Calculated properties

1. 3C-SiC (space group F-43m), Rh on C's site, charge +1, no free-carrier scattering, 1e20 defects/cm³: r2SCAN + T-matrix and Boltzmann transport (remark: this method missed its lab check on dopants that give free carriers; the defect's scattering is probably a little low; may not be converged in the phonon mesh) κph at room temperature for a 20 nm phonon-boundary scattering length 29.6 W m-1 K-1, κph at room temperature for a 100 nm phonon-boundary scattering length 66.2 W m-1 K-1, κph at room temperature for a 1000 nm phonon-boundary scattering length 112 W m-1 K-1
2. wurtzite AlN (space group P63mc), Si on N's site, charge -1, no free-carrier scattering, averaged over directions: HSE06 (partly with r2SCAN force constants) + T-matrix and Boltzmann transport (remark: the same calculation in r2SCAN missed its lab check on dopants that give free carriers; the defect's scattering is probably a little low; the change in the bonds probably reaches beyond the atoms calculated) lattice contribution to the thermal conductivity at room temperature with 1 × 10¹⁷ defects per cm³ 339 W m-1 K-1, phonon heat conductivity for 1 × 10¹⁸ defects per cubic centimetre at room temperature 330 W m-1 K-1, phonon thermal conductivity at room temperature and a defect density of 1 × 10¹⁹ cm⁻³ 272 W m-1 K-1, κL at room temperature with 1 × 10²⁰ defects/cm³ 143 W m-1 K-1, lattice part of the thermal conductivity at room temperature with 1 × 10²¹ defects per cm³ 49.8 W m-1 K-1
3. ZnInGaO4 (space group R3m), Er on In's site, ordered model, neutral, 1e20 defects/cm³, averaged over directions: PBEsol (partly with r2SCAN force constants) + T-matrix and Boltzmann transport (remark: the same calculation in r2SCAN missed its lab check; the real, disordered material conducts heat much less well) lattice thermal conductivity at room temperature with defect scattering from the mass difference only 22.1 W m-1 K-1, κ_lat at room temperature with the defect modeled as a pure force-constant perturbation 22.6 W m-1 K-1
4. beta-Ga2O3 (space group #12), carbon substituting for oxygen, threefold (two tetrahedral Ga neighbors) O site, neutral, C relaxed off the site, 1e20 defects/cm³, axes b < c < a: r2SCAN + T-matrix and Boltzmann transport (remark: this method missed its lab check) lattice thermal conductivity along the a axis at room temperature 13.1 W m-1 K-1, κL along b at room temperature 20.2 W m-1 K-1, lattice thermal conductivity κL along c* at room temperature 16.6 W m-1 K-1
5. C (space group Fd-3m), N on C's site, charge +1, no free-carrier scattering, 1e20 defects/cm³: PBEsol (partly with r2SCAN force constants) + T-matrix and Boltzmann transport (remark: the same calculation in r2SCAN missed its lab check on dopants that give free carriers) lattice thermal conductivity at room temperature with defect scattering from the mass difference only 2220 W m-1 K-1, κ_lat at room temperature with the defect modeled as a pure force-constant perturbation 1980 W m-1 K-1
6. corundum (Al2O3), manganese substituting for aluminum, charge +1, 3 unpaired electrons, no free-carrier scattering, 1e20 defects/cm³, averaged over directions: PBEsol (partly with r2SCAN force constants) + T-matrix and Boltzmann transport (remark: the same calculation in r2SCAN missed its lab check on dopants that give free carriers; the defect's scattering is probably a little low; leaves out scattering by the defect's spin or reorientation) κ_lat at room temperature with the defect modeled as a pure force-constant perturbation 35.0 W m-1 K-1